Calculations on the (112̄0) facet of BaVF₆ (barium vanadium fluoride) (R3̄, rhombohedral) (7.4 Å thick layer) with WC yield a highest spin magnetic moment among all atomic sites of 0.926 Bohr magnetons. Calculations on P-site As (site 1 of 4) in HgGa₄P₄Se (Cm, monoclinic) (1/12 substitution) with HISS yield a computed widest band gap in the vicinity of the Fermi level of 2.123 eV and a computed highest occupied to lowest unoccupied eigenvalue gap of 2.123 eV. With HSE06 hybrid DFT, we obtain for Pd3Bi (Pmma) a D(E) averaged from about 0.4 eV below to about 0.4 eV above EF of 0.362 states/eV per atom. With DFT-LDA, we obtain for the (100) facet of CaIrCoSi₂ (calcium iridium cobalt silicide) (I4̄m2, tetragonal) (7.9 Å thick layer) an electron work function of 4.42 eV. Calculations on a sheet of Mg2Ga2S5 (P-3m1) (2 layers) with r²SCAN+D3(BJ) yield an average electron effective mass of 0.20 m_e. Calculations on the BaAg₂GeS₄(001) surface (I222, orthorhombic) (11.9 Å thick layer) with DFT (PBEsol) yield an E_surf of 0.33 J/m2. Calculations on Ca3IrIn3Ge2 (P-62m) with PET-OMAD-S (machine-learned potential) yield a lowest optical phonon frequency at Γ (imaginary shown as negative) of 86.00 cm⁻¹. With r²SCAN+D3(BJ), we obtain for As substituting for O in VOF2 (P21/c) (1 in 8) a net spin magnetization integrated over the cell of 11 Bohr magnetons and a highest spin magnetic moment among all atomic sites of 1.608 Bohr magnetons. With PBEsol+DMFT, we obtain for TaFe4Zn (F-43m) a maximum PM-phase persistent d-shell moment of 0.992 Bohr magnetons and a max. instantaneous d moment of 1.998 Bohr magnetons. Calculations on the intermetallic Cu₃Al(101̄0) surface (P6₃/mmc, hexagonal) (8.9 Å thick layer) with r²SCAN+D3(BJ)-ATM yield a D(E) averaged from about 0.2 eV below to about 0.2 eV above EF of 0.288 states/eV per atom. With MACE-MPA-0 (machine-learned potential), we obtain for a neutral vacancy on the Cr sublattice in TaCrGaC (tantalum chromium gallium carbide) (P6̄m2, hexagonal) (32-atom supercell, referenced to the pure elements) a defect formation enthalpy ΔHf of 2.16 eV. With r2SCAN meta-GGA, we obtain for the In₄GaNAs₄(100) surface (I4̄, tetragonal) (4.5 Å thick layer) a computed Eg of 0.39 eV. Calculations on TaW4Mo5 (P4/mmm) with SG4 (remark: doubtful) yield a D(E) averaged from about 0.2 eV below to about 0.2 eV above EF of 0.561 states/eV per atom. With r2SCAN meta-GGA, we obtain for Ru substituting for Ir in TiIr2Al8 (Immm) (1 in 6) a lattice parameter along the a axis of 3.909 Å, a unit cell dimension b of 7.570 Å, a c-axis length of 11.41 Å, an average distance from the dopant site to its 10 nearest neighbors of 2.613 Å and a change in cell volume per atom of 0.080 %. With HSE06 hybrid DFT, we obtain for the (001) facet of RhBiSe (rhodium bismuth selenide) (P2₁3, cubic) (12.6 Å thick layer) a conduction band minimum below the vacuum level of 4.38 eV. With r²SCAN+rVV10, we obtain for intermetallic FeCo₂PdNi₄ (P4̄m2, tetragonal) a D(E) averaged from about 0.4 eV below to about 0.4 eV above EF of 0.772 states/eV per atom, a spin polarisation near the Fermi level of -64.88 % and a highest spin magnetic moment among all atomic sites of 3.035 Bohr magnetons. Calculations on a neutral vacancy on the Na sublattice (site 1 of 2) in Na₂ScCrSe₄ (sodium scandium chromium selenide) (P2/m, monoclinic) (32-atom host supercell) with r²SCAN+rVV10 (remark: doubtful: the moment doesn't fit the electron count, so bands are partly filled on this k-mesh) yield a net spin magnetization integrated over the cell of 11.44 Bohr magnetons and a highest spin magnetic moment among all atomic sites of 3.083 Bohr magnetons. With AM05, we obtain for the (101̄0) facet of Tl₂ZrF₆ (thallium zirconium fluoride) (P3̄m1, trigonal) (21.0 Å thick layer) a valence band maximum below the vacuum level of 7.20 eV. Calculations on the (010) facet of Al₂MnWO₈ (aluminum manganese tungsten oxide) (Cmmm, orthorhombic) (9.7 Å thick layer) with HISS (remark: doubtful: it includes the strain energy of another functional's geometry) yield an E_surf of 0.41 J/m2. With r²SCAN+D3(BJ), we obtain for a neutral vacancy on the Pt sublattice in intermetallic Pt₃Cu₅ (R3̄m, rhombohedral) (32-atom supercell, Cu-rich conditions) a defect formation enthalpy ΔHf of 1.73 eV. Calculations on Nb4Ru (C2/m) with MACE-MPA-0 (machine-learned potential) yield a cell volume per atom of 17.3 Å³ per atom. With PET-MAD-S 1.6 (machine-learned potential), we obtain for KTaN₂ (potassium tantalum nitride) (I4̄2d, tetragonal) a VRH shear modulus G of 21.74 GPa, an aggregate Young's modulus Y (VRH) of 57.41 GPa, a stiffness matrix element C11 of 105.7 GPa, a stiffness matrix element C12 of 26.22 GPa, a stiffness matrix element C13 of 38.53 GPa and a stiffness matrix element C33 of 67.35 GPa. Calculations on Al-site Pb (site 2 of 4) in Ga₂Al₄AsSb₅ (P3m1, trigonal) (1/16 substitution) with PBEsol+D3(BJ) (remark: doubtful: it includes the strain energy of another functional's geometry) yield a substitutional energy of 1.26 eV. Calculations on Ag₅AuGe₂ (silver gold germanide) (Amm2, orthorhombic) with PET-MAD-S 1.6 (machine-learned potential) yield a cell volume per atom of 17.4 Å³ per atom. With r2SCAN meta-GGA, we obtain for Pt-site Ag (site 1 of 2) in intermetallic RhPt₄Cu₇ (P3̄m1, trigonal) (6.25% Ag doping) a D(E) averaged from about 0.4 eV below to about 0.4 eV above EF of 0.522 states/eV per atom. Calculations on TiAl2 (I41/amd) with MACE-MPA-0 (machine-learned potential) yield a formation enthalpy of -0.43 eV atom⁻¹. With HSE06@PBE, we obtain for InAlPAs (Cm) a computed widest band gap in the vicinity of the Fermi level of 1.843 eV and a computed highest occupied to lowest unoccupied eigenvalue gap of 1.843 eV. Calculations on a (100)-oriented film of TaRu₂Ge (tantalum ruthenium germanide) (about 8 Å thick, orientation given in the ordered crystal's axes, with osmium in place of the outermost ruthenium) with DFT (PBEsol) yield a D(E) averaged from about 0.2 eV below to about 0.2 eV above EF of 0.663 states/eV per atom. Calculations on Hf substituting for Ni in Ni2B (I4/mcm) (1 in 16) with HSE06 hybrid DFT yield a D(E) averaged from about 0.4 eV below to about 0.4 eV above EF of 0.293 states/eV per atom. Calculations on Al-site Se in MgAl₂O₄ (magnesium aluminum oxide) (I4₁/amd, tetragonal) (1/8 substitution) with DFT (PBEsol) yield a net spin magnetization integrated over the cell of 0.999 Bohr magnetons and a highest spin magnetic moment among all atomic sites of 0.403 Bohr magnetons. With MACE-MPA-0 (machine-learned potential), we obtain for CaZn₂O₃ (calcium zinc oxide) (Immm, orthorhombic) a cell volume per atom of 12.0 Å³ per atom. Calculations on a (101̄1)-oriented film of BaFe₂H₆ (barium iron hydride) (film thickness ~9 Å, plane indexed on the ordered lattice) with HSE06 hybrid DFT yield a magnetic moment of 0.59 Bohr magnetons per atom.